| Compound | Space group | Case | lab value | Functional | Remark | Result |
|---|---|---|---|---|---|---|
| Hf3Ti3N4O6 | Amm2 | P substituting for O (next to 1 Hf and 2 Ti), 1 in 18 | - | PBE0+D3(BJ) | - | calculated widest band gap in the vicinity of the Fermi level 2.266 eV; calculated HOMO-LUMO energy gap ΔEHL 2.266 eV; cell spin magnetic moment 1 Bohr magnetons; maximum local spin moment 0.384 Bohr magnetons |
| Ga3AlN2AsP | Cm | - | - | LDA | - | formation energy per atom -0.42 eV atom⁻¹ |
| InLiTe₂ | P3m1 | - | InLiTe2 (tetragonal, I-42d): band gap = 1.5 eV (direct) | HSE06 | - | calculated min. direct gap 0.597 eV |
| AlGa₂B₂P₅ | R3m | - | - | HSE06 | - | calculated E_gap 1.47 eV |
| Si₂GeC | P-4m2 | - | - | PET-OMat-S (machine-learned potential) | - | G_VRH 51.94 GPa; VRH-averaged elastic modulus E 135.2 GPa; Voigt-Reuss-Hill Poisson ratio ν_VRH 0.302; longitudinal sound velocity vl (polycrystalline) 6.931 km s⁻¹; isotropic aggregate VS 3.693 km s⁻¹; Debye characteristic temperature from elastic data 494.3 K |
| AgCa | Cmcm | (010) surface, 11.4 Å slab | - | PET-MAD-S 1.6 (machine-learned potential) | - | E_surf 0.55 J m-2 |
| sinoite (Si₂N₂O) | - | Va_Si⁰, 30-site supercell | - | PBEsol | - | cell spin magnetic moment 4.001 Bohr magnetons |
| ZnSiN2 | R3m | Ga substituting for Zn, 1 in 7 | - | PBEsol+D3 | doubtful | cell spin magnetic moment 0.272 Bohr magnetons; maximum local spin moment 0.024 Bohr magnetons |
| MoVW₂ScHf | Cm | - | - | SCAN | doubtful: it includes the strain energy of another functional's geometry | formation energy per atom -0.04 eV atom⁻¹ |
| Al₂PAs | R3m | (11-20) surface, 13.9 Å slab | - | PBE | - | electron affinity χ 4.52 eV |
| cotunnite-type PbF₂ | - | (010) surface, 5.8 Å slab | - | LAK | - | valence band maximum below the vacuum level 6.31 eV |
| InAl2GaO6 | Cm | - | - | PBE | - | conduction-band effective mass 0.31 mₑ |